| crystal | symmetry | system | functional | remark | result |
|---|---|---|---|---|---|
| Mg5Pt6In | Immm, orthorhombic | - | LDA | - | mean density of states in a window of roughly ±0.4 eV centred on EF 0.228 states/eV per atom |
| ordered ZrSe0.5Te1.5 | Pm, monoclinic | - | r2SCAN+D3(BJ) | - | V/N 29.7 Å³ per atom |
| (001) CsZnI3 surface | C2/m, monoclinic | 12.3 Å thick film | MS2 | - | theoretical band-gap energy 3.90 eV |
| Pt3Se4Te2 | Cm, monoclinic | two-dimensional crystal, 1L | vdW-DF3-opt2 | doubtful | ionization potential (IP) 5.15 eV |
| Ti3IrCo2 | P-3m1 | (10-10) surface, 7.3 Å film | GGA-PBEsol | - | surface energy σ 2.35 J/m2 |
| (100) TiSiC2 surface | P-4m2, tetragonal | 7.9 Å thick film | HSE | - | theoretical smallest valence-to-conduction band gap at the same k-point 1.333 eV |
| orthorhombic SrSnO3 | Pnma | Rb substituting for Sr, 1 in 8 | r²SCAN | - | unit cell dimension a 5.738 Å; b 8.106 Å; unit-cell parameter c 5.752 Å; average distance from the impurity site to the 8 nearest atoms 2.879 Å; relative change in volume per atom 0.924 % |
| CaIn2Ir4Ge4 | I-42m, tetragonal | - | vdW-DF3-opt1 | - | mean density of states in a window of roughly ±0.4 eV centred on EF 0.173 states/eV per atom |